VMnAs (space group P4/nmm, No. 129) / r²SCAN (remark: without LO-TO splitting) / maximum zone-center phonon frequency (no LO-TO splitting) 320 cm^-1
neodymium oxytelluride (space group I4/mmm, No. 139), hole-type charge carriers / HSE06 / thermopower S with 1e+18 carriers/cm³ at 300 K 622 μV/K / thermopower S with 1e+19 carriers/cm³ at 300 K 425 μV/K / thermopower S with 1e+20 carriers/cm³ at 300 K 232 μV/K / thermopower S with 1e+21 carriers/cm³ at 300 K 69 μV/K
half-Heusler TiCoAs (space group F-43m, No. 216), at 600 K / r²SCAN / frequency at which the normalised accumulated lattice thermal conductivity for 100 nm crystallites reaches 50% 146 cm^-1 / frequency at which the normalised accumulated lattice thermal conductivity for 100 nm crystallites reaches 90% 237 cm^-1
RbSb2 (space group C2/m) / r²SCAN and r²SCAN+rVV10 / εs 11
Sr2Zr3O8 (space group C2/m) / r²SCAN / cv at 298 K 0.445 J/(g K)
WMo3S8 (space group P-6m2, No. 187) / r²SCAN and r²SCAN+rVV10 / high-frequency dielectric constant ε∞ 11.5 / ε_ionic 0.07 / optical refractive index 3.38 / linear birefringence 1.402 / sub-bandgap reflectance 0.296 / electronic contribution to the polarizability 40.3 Å³ per formula unit
BaSrMnS3 (space group Pnma, No. 62), at 300 K / r²SCAN+rVV10 / force from third-order IFCs as % of that from second-order IFCs at classical thermal displacements 19 / four-phonon share of heat-carrying phonon scattering in per cent 5 / percentage of κ_lat carried by phonon coherences 6
CuBSe2 (space group Pna21, No. 33), at 600 K / r²SCAN / lattice thermal conductivity κL 3.3 W m⁻¹ K⁻¹ / κL (isotopically pure) 3.3 W m⁻¹ K⁻¹ / lattice contribution to the thermal conductivity with 100 nm grains 1.9 W m⁻¹ K⁻¹ / phononic thermal diffusivity 1.4 mm²/s / heat capacity at constant volume (Cv) 2.34 MJ/(m³ K) / heat-capacity-weighted relative anharmonic linewidth (% of phonon frequency) 3.1